PBEsol+SOC predicts that YNb2B6 in P6/mmm has a DOS near E_F (about ±0.2 eV) of 0.239 states/eV per atom.

PET-MAD-S 1.6 (machine-learned potential) predicts that RbIrS2 in P-3m1, No. 164 has an E_f of -0.8 eV atom⁻¹.